{"compound": "solid Re(C5H4NO)(CO)4 (C5H4NO has SMILES [O-]C=C1C=CC=N1)", "system": "molecular crystal, space group P21/c, 4 formula units per primitive cell", "method": "rev-vdW-DF2", "remark": "this method missed its lab check on differences between like compounds; probably too high, as the crystal has no thermal expansion or disorder; a free molecule wasn't fully relaxed", "sublimation entropy at 298 K and 1 bar [J/(mol K)]": 216}
{"compound": "direct conversion of solid BiBr3 into BiBr3 vapor", "system": "layered structure, space group C2/m, 2 formula units per primitive cell", "method": "rev-vdW-DF2", "remark": "this method missed its lab check on differences between like compounds; probably too high, as the crystal has no thermal expansion or disorder", "sublimation entropy at 298 K and 1 bar [J/(mol K)]": 182}
{"compound": "solid C8H18S2Te (SMILES CC(C)(C)S[Te]SC(C)(C)C)", "system": "molecular crystal, space group C2/c, 2 formula units per primitive cell", "method": "rev-vdW-DF2", "remark": "this method missed its lab check on differences between like compounds; probably too high, as the crystal has no thermal expansion or disorder", "sublimation entropy at 298 K and 1 bar [J/(mol K)]": 223}
{"compound": "solid Pb(C4H10NS)2 (C4H10NS has SMILES CN(C)CC[S-])", "system": "molecular crystal, space group P212121, 4 formula units per primitive cell", "method": "rev-vdW-DF2", "remark": "this method missed its lab check on differences between like compounds; probably too high, as the crystal has no thermal expansion or disorder", "sublimation entropy at 298 K and 1 bar [J/(mol K)]": 220}
{"compound": "solid Pt(C8H8F6NO2)2 (C8H8F6NO2 has SMILES COCCN=C(C=C([O-])C(F)(F)F)C(F)(F)F)", "system": "molecular crystal, space group P-1, 2 formula units per primitive cell, hypothetical packing copied from the Pd analogue, an ordered model of a disordered crystal", "method": "rev-vdW-DF2", "remark": "this method missed its lab check on differences between like compounds; probably too high, as the crystal has no thermal expansion or disorder", "sublimation entropy at 298 K and 1 bar [J/(mol K)]": 280}